First-principles data

| formula | case | method | remark | CBM weight on layer 1 from the bottom [%] | CBM weight on layer 2 from the bottom [%] | CBM weight on layer 3 from the bottom [%] | CBM weight on layer 4 from the bottom [%] |
|---|---|---|---|---|---|---|---|
| 4-layer stack of MoSi2N4 in AbBcBbA CaAbAaC AbBcBbA BcCaCcB stacking | sites lettered from the bottom, anions in capitals | HSE06 on r2SCAN+rVV10 geometries | not checked against measurements | 0.00 | 0.00 | 0.00 | 100 |